{"formula": "bare amorphous InGaZnO4", "case": "O atom (bonded to C, and to Zn of the surface) of intact adsorbed CoCp(CO)2, coverage 0.86 per nm²", "xc": "r²SCAN ΔSCF on r²SCAN+rVV10 geometries", "remark": "not checked against measurements; one small patch, and a learned potential made the glass; a bond of the surface opens", "core-level O 1s binding-energy shift (relative to O bonded to C in gaseous CoCp(CO)2) [eV]": -1.71, "initial-state part of the O 1s shift (relative to O bonded to C in gaseous CoCp(CO)2) [eV]": -0.37, "final-state (screening) part of the O 1s shift (relative to O bonded to C in gaseous CoCp(CO)2) [eV]": -1.34}